Simulation summary

Li12Si2B3 in P6/mmm
functional: PBE
total magnetic moment per atom: 0.0 μ_B/atom

Mn2SiB2 in P63/mmc
functional: r2SCAN
density: 5.51 g/cc
decomposition energy (negative if stable): 174 meV atom⁻¹
cohesive energy Ec: 4.90 eV per atom
D(EF): 0.41 per eV per atom

FeTcO3 in Pna21
functional: HSE06
total magnetic moment per atom: 0.0 μ_B/atom

orthorhombic K2Pt3Se4 in #69
functional: HSE06
computed smallest direct band-gap energy Eg,dir: 1.87 eV

tetragonal As4Li2Mn3Zn2 in #121
functional: r2SCAN+rVV10
density: 4.94 g/cc
decomposition energy (negative if stable): 30 meV atom⁻¹
cohesive energy Ec: 3.15 eV per atom

Na2MnVBr6 in R3
functional: r2SCAN
density: 3.94 g/cc
cohesive energy Ec: 3.23 eV per atom

orthorhombic Ba4Cl2S3 in #63
functional: r2SCAN
density: 3.84 g/cc
decomposition energy (negative if stable): 97 meV atom⁻¹
cohesive energy Ec: 4.68 eV per atom

tetragonal O6Rh2U in #136
functional: r2SCAN
enthalpy of formation: -2.0 eV per atom

EuRhPd in P4122
functional: r2SCAN
total magnetic moment per atom: 2.2 μ_B/atom

monoclinic Cu3KS3 in #12
functional: r2SCAN+rVV10
density: 3.88 g/cc
cohesive energy Ec: 3.76 eV per atom
D(EF): 0.649 per eV per atom

orthorhombic CuGe2LiY2 in #59
functional: r2SCAN
V/N: 19 Å³ per atom

orthorhombic F3Li2Na in #36
functional: r2SCAN
total magnetic moment per atom: 0.0 μ_B/atom

cubic CoFe2Pt in #225
functional: r2SCAN+rVV10
V/N: 13 Å³ per atom

cubic O3PbTh in #221
functional: r2SCAN
density: 8.65 g/cc
decomposition energy (negative if stable): 487 meV atom⁻¹
cohesive energy Ec: 5.98 eV per atom

hexagonal Ca3Mg3Sb4 in #186
functional: r2SCAN
V/N: 29 Å³ per atom

orthorhombic BNTa3 in #62
functional: r2SCAN+rVV10
computed Eg: 0.0 eV

CsAlO2 in Cmce
functional: PBE
total magnetic moment per atom: 0.0 μ_B/atom

Ga4VO8 in C2/m
functional: r2SCAN+U
density: 5.31 g/cc
decomposition energy (negative if stable): -2 meV atom⁻¹

orthorhombic Bi6KSr2 in #63
functional: r2SCAN
V/N: 35 Å³ per atom

cubic Be6Nb2Ni21 in #225
functional: r2SCAN
enthalpy of formation: -0.2 eV per atom

Na3GdBr6 in R-3
functional: r2SCAN
V/N: 32 Å³ per atom

monoclinic CoF6Ni in #14, element: Ni
functional: r2SCAN+U+V (U and V by linear response)
maximum local magnetic moment (r2SCAN+U+V): 3.16 μ_B

cubic Co2ZnZr in #225
functional: r2SCAN
enthalpy of formation: -0.2 eV per atom

Bi4O5Se in C2/m
functional: r2SCAN+rVV10
total magnetic moment per atom: 0.0 μ_B/atom